{"compound": "a-InGaO (In:Ga = 1:2)", "system": "O atom (of a hydroxyl; neighbours Ga at 2.08 Å (which has 5 O), Ga at 2.13 Å (5 O), In at 2.20 Å (6 O); H at 1.000 Å; 1.0 Å from the defect) at interstitial H (charge +1; as a hydroxyl; nearest metals In at 2.5 Å, In at 2.5 Å, In at 2.7 Å, Ga at 2.7 Å and Ga at 2.7 Å), 1 eV broadening applied, energy calibrant: measured ZnO peak", "method": "LAK with a full core hole on r2SCAN geometries", "remark": "not checked against measurements; a learned potential made the glass", "O K-edge XANES peak height (absolute cross section, peak 1 of 2) [Mb]": 0.97, "O K-edge XAS peak cross-section (peak 2 of 2) [Mb]": 1.42}
{"compound": "P-4m2 phase of Si3Ge with thallium substituted for 1.04% of its silicon atoms (3.8×10²⁰ dopants per cm³)", "system": "ordered alloy, neutral dopants (periodic supercell), site neighbored by 2 Si and 2 Ge, pristine r2SCAN lattice, site symmetry mm2, spin-orbit coupling excluded", "method": "LAK on r2SCAN geometries", "remark": "not checked against measurements; another form is close in energy, and other methods may prefer it; its carriers are neither clearly free nor bound", "energy of the conduction valley at 0.33 of the way from Γ to Z relative to the band edge in the undoped host [eV]": 0.156, "doped-minus-undoped energy of the conduction valley at 0.33 of the way from Γ to Z relative to the conduction band edge [eV]": 0.002}
{"compound": "AlN(10-10), with one NH2 on each top Al and one H on each top N", "system": "band of the twist of NH2 bonded to Al and Hf (mixed with the wag of NH2 bonded to Al and Hf; one mode per cell) at the reacting site before the step N-H* + N-Hf(NH2)3* → (N)2Hf(NH2)2* + NH3 (earlier: HfCl4 binds at N-H and loses Cl as HCl, then NH3 replaces the grafted group's Cl with NH2, releasing HCl (three times)), 0.9 nm² cell", "method": "rev-vdW-DF2", "remark": "not checked against measurements", "IR intensity per cell with the field normal to the surface [km/mol]": 6.7}
{"compound": "saddle point of the gas-phase protolysis reaction AlH(CH3)2 + (CH3)3CNH2 → AlH((CH3)3CNH)(CH3) + CH4", "system": "singlet reaction channel", "method": "ωB97X-D3(BJ)", "r_Al–C (breaking bond) [Å]": 2.17, "Mayer bond order of the breaking Al–C bond": 0.59, "r_H–N (breaking bond) [Å]": 1.36, "Mayer bond order of the breaking H–N bond": 0.36, "length of the developing aluminum–nitrogen bond [Å]": 1.91, "Mayer bond order of the forming Al-N bond": 0.69}